Compound  Case  Method  Remark  Segregation energy from a substitutional site in bulk Mo (negative if bound) (most stable site) [eV]
Sn at the Σ19 (116)[1-10] symmetric tilt grain boundary in bcc Mo  one solute atom per 0.61 nm²  GGA-PBEsol  the same calculation in r2SCAN missed its lab check  -1.18